First-principles data

optB88-vdW//r2SCAN+rVV10 run on amorphous Si3N4 with surface densities of 4.3 NH2 and 4.3 NH per nm², MoCl5 adsorbed on a full inhibitor layer of butylamine (bound by BuNH2 → C4H11N*; 1.7 per nm²), less one molecule per cell,, slab cell with a surface area of 1.16 nm² (remark: not checked against measurements; a better pose may have been missed; one patch of a glass that a learned potential made; the slab has a lower form) finished: molecular E_ads, negative for exothermic adsorption = -1.98 eV
optB88-vdW//r2SCAN+rVV10 run on clean tungsten (110) surface, HfCl4 adsorbed on a full inhibitor layer of HCOOH (bound by HCOOH → CHO2* + ½ H2; 7.4 per nm²), slab cell with a surface area of 1.48 nm² (remark: not checked against measurements) finished: molecular E_ads, negative for exothermic adsorption = -1.58 eV
rev-vdW-DF2//r2SCAN+rVV10 run on TiN(111), with a full layer of NH in the places of the next N, (dimethylamino)trimethylsilane adsorbed, 0.93 nm² cell (remark: not checked against measurements) finished: molecular E_ads, negative for exothermic adsorption = -0.58 eV
r2SCAN+rVV10 run on clean ruthenium (0001) surface, bis(ethylcyclopentadienyl)ruthenium adsorbed on a full inhibitor layer of C6H6 (bound by C6H6 → C6H6*; 2.5 per nm²), slab cell with a surface area of 1.57 nm² (remark: not checked against measurements) finished: molecular E_ads, negative for exothermic adsorption = -0.81 eV
rev-vdW-DF2//r2SCAN+rVV10 run on amorphous SiO2 with 4.1 OH per nm², butanethiol adsorbed, 1.45 nm² cell (remark: not checked against measurements; one patch of a glass that a learned potential made; the slab has a lower form) finished: molecular E_ads, negative for exothermic adsorption = -0.90 eV
optB88-vdW//r2SCAN+rVV10 run on a-HfO2 (6.7 OH/nm²), hexanethiol adsorbed, slab cell with a surface area of 1.19 nm² (remark: not checked against measurements; one patch of a glass that a learned potential made) finished: molecular E_ads, negative for exothermic adsorption = -1.37 eV
r2SCAN+rVV10 run on clean copper (111) surface, tricarbonyl(trimethylenemethane)ruthenium adsorbed on a full inhibitor layer of acetylacetone (enol) (bound by Hacac → C5H7O2* + ½ H2; 2.7 per nm²), less one molecule per cell,, slab cell with a surface area of 1.48 nm² (remark: not checked against measurements; the inhibitors move aside, over an unknown barrier) finished: molecular E_ads, negative for exothermic adsorption = -1.08 eV
rev-vdW-DF2//r2SCAN+rVV10 run on amorphous Al2O3 with 7.2 OH per nm², hexafluoroacetylacetone (enol) adsorbed, 1.11 nm² cell (remark: not checked against measurements; one patch of a glass that a learned potential made; the slab has a lower form) finished: molecular E_ads, negative for exothermic adsorption = -1.18 eV
rev-vdW-DF2//r2SCAN+rVV10 run on clean molybdenum (110) surface, bis(ethylcyclopentadienyl)ruthenium adsorbed, slab cell with a surface area of 1.12 nm² (remark: this method missed its lab check on desorption; the adsorbed molecule has a nearly broken bond) finished: molecular E_ads, negative for exothermic adsorption = -3.02 eV
rev-vdW-DF2//r2SCAN+rVV10 run on amorphous Si2N2O surface terminated with 1.7 NH2, 3.4 OH and 3.4 NH groups per nm², bis(ethylcyclopentadienyl)ruthenium adsorbed, slab cell with a surface area of 1.18 nm² (remark: not checked against measurements; one patch of a glass that a learned potential made; the slab has a lower form) finished: molecular E_ads, negative for exothermic adsorption = -0.84 eV